Calculated properties

Calculations on an interstitial Mo atom (Mo_i) in m-hafnia (net spin 1 μB at charge +1 and 0 μB at charge 0) with r2SCAN (remark: the spin is unsure; such barriers missed their lab check, and real ones can be far lower) yield a classical capture barrier from the configuration-coordinate curves (electron capture at charge +1) of 0.02 eV and a Marcus capture barrier (electron capture at charge +1) of 0.02 eV. Calculations on Cu on the Zr site (Cu_Zr) in t-zirconium dioxide with DD-RSH-CAM (remark: this charge state isn't settled) yield a distance from the Cu atom to its nearest neighbour, O (charge -3) of 2.21 Å and a displacement of the Cu atom from the lattice site (charge -3) of 0.00 Å. Calculations on a C atom (in C4H12N2Sn, which has no bond to the surface; bonded to 3 H and N; one of 4 alike) of reacted Sn(NMe2)4 (split into C4H12N2Sn (with no bond to the surface), C2H6N (on Si) and C3H9N (with CH3 from the slab, with no bond to the surface)) on trimethylsilylated α-cristobalite SiO2(101) (2.4 OSiMe3/nm², 2.4 OH/nm²) (coverage 0.61 per nm²) with r2SCAN ΔSCF on r2SCAN+rVV10 geometries (remark: not checked against measurements; one of several forms of this termination; other products may be lower) yield a core-level C 1s binding-energy shift (relative to C bonded to 3 H and N in gaseous Sn(NMe2)4) of -1.08 eV, an initial-state part of the C 1s shift (relative to C bonded to 3 H and N in gaseous Sn(NMe2)4) of -0.32 eV and a final-state (screening) part of the C 1s shift (relative to C bonded to 3 H and N in gaseous Sn(NMe2)4) of -0.76 eV. With LAK on r2SCAN geometries, we obtain for an O atom (bonded to 1 In, 1 Ga and 1 Zn; to 1 In, 2 Ga and 1 Zn without the defect; 2.71 Å from the defect) at interstitial H (charge -1; as a hydroxyl; nearest metals Ga at 2.4 Å, Ga at 2.5 Å, Zn at 2.5 Å, Ga at 2.6 Å and In at 2.7 Å) in a-InGaZnO4 (cooling rate 3 K/ps) (remark: such values missed their lab check; a learned potential made the glass; metals trap two of the electrons, and in HSE06 such forms are almost never as stable as charge +1; includes a lasting rearrangement of the glass) a quadrupole coupling C_Q of ¹⁷O of 4.38 MHz. Calculations on the gas-phase ion-pair formation e⁻ + SbHMe → SbH⁻ + CH3⁺ + e⁻ with ωB97M-V//ωB97X-D3(BJ) (remark: not checked against measurements) yield a thermochemical threshold energy at 0 K of 10.71 eV. Calculations on the reaction NH3(g) → NH2* + H* (dissociative adsorption; NH2 goes to the Si atom and H to the C atom) at an atom of a step's edge and the lower terrace's nearest (bare Si and bare C) on otherwise H-terminated 4H-SiC(000-1) with bilayer steps (2.62 nm² cell) with HSE06-D3(BJ)//r2SCAN+rVV10 (remark: not checked against measurements) yield an adsorption energy before reaction (negative if bound) of -0.21 eV and a reaction energy (from the separated reactants to the product) of -4.12 eV. Calculations on an isolated system of one neutral titanium atom and one neutral palladium atom (lowest electronic state found, head-on collision, by centre-of-mass energy) with scalar-relativistic MP2 (remark: not checked against measurements) yield a distance of closest approach (at 3000 eV) of 0.4098 Å. Calculations on the reaction Si2H6(g) → SiH3* + SiH3* (dissociative adsorption; the two halves go to neighbouring atoms of two dimers in one row) at whichever two nearby dimer atoms give the lowest path (bare Ge and bare Ge) on otherwise bare Si(001)-2×1 surface with a full top layer of Ge atoms (2.36 nm² cell) with HSE06-D3(BJ)//r2SCAN+rVV10 (remark: r2SCAN+rVV10 missed its lab check on barriers; a lower path may exist) yield an activation barrier (from the adsorbed state) of 0.94 eV, a transition-state energy (relative to the separated reactants) of 0.19 eV, a reverse barrier of 2.11 eV and an overall barrier (largest rise from any state to a later one) of 0.94 eV.